[GGA-PBEsol] CsSnBr2I [Amm2], uniaxial [001] strain of +2%, laterally clamped: mean nearest-neighbor separation = 3.172 Å, minimum first-shell distance around Cs = 4.067 Å, longest Cs–X distance (X = first-shell neighbor) = 4.250 Å
[HSE06@PBE] Mo4S3Se5 [P3m1], P3m1 ordering, 25% unlike pairs: calculated lowest direct bandgap = 1.096 eV
[rVV10] Ir3Pt [Pm-3m]: bulk modulus B = 292 GPa
[Stillinger-Weber (force field)] Cd4ZnSeS4 [Cm], +2.4% uniaxial strain along [010], other dimensions held: ΔE vs. the undeformed cell = 5.076 meV per atom, uniaxial tensile stress (negative in compression) = 2.751 GPa
[PW91] HfZrNbN3 [Imm2]: density of states within about 0.2 eV of the Fermi energy = 0.331 states/eV per atom
[GGA-PBEsol] ScInGa2O6 [P-3m1], -3% biaxial strain in the (10-10) plane: calculated band-gap energy = 2.2 eV
[r²SCAN] NaLaSn2O6 [Fm-3m]: lattice parameter a = 8.054 Å, density = 6.296 g/cm3, mean nearest-neighbor separation = 2.180 Å, minimum first-shell distance around Sn = 2.014 Å, longest Sn–X distance (X = first-shell neighbor) = 2.014 Å
[PBE+D3(BJ)] TaMoS2Te2 [P-6m2]: E_form = -0.7 eV atom⁻¹
[GGA-PBEsol] GeSi2N4 [I-42d] (remark: doubtful: it includes the strain energy of another functional's geometry): E_form = -0.8 eV atom⁻¹
[r²SCAN] Cd3SSe2 [Cm], uniaxial strain ∥ [001]: -1.5%: calculated band-gap energy = 1.2 eV
[PBE+D3(BJ)] W2O3S3 [Cmm2], uniaxial strain ∥ [010]: -0.5%: longest W–X distance (X = first-shell neighbor) = 2.350 Å, ⟨ε⊥⟩ = 0.656 %
[PET-OMat-S (machine-learned potential)] PtInSn [P4/mmm]: polycrystalline transverse sound velocity = 1.447 km s⁻¹, Debye temperature derived from elastic moduli = 171.3 K
[GGA-PBE] PbSi7C8 [P3m1]: mean atomic volume = 11 Å³/atom
[LDA] Sn2GeSiO8 [I-4] (remark: doubtful): harmonic mean of the directional hole effective masses = 6.475 m0
[r²SCAN] In2Ga3Al3N8 [Pm], Pm order with 67% unlike pairs: mean atomic volume = 12 Å³/atom
[PBE+D3(BJ)] NaLiH2 [P4/mmm], biaxially strained by +2% in the (001) plane: mean atomic volume = 11 Å³/atom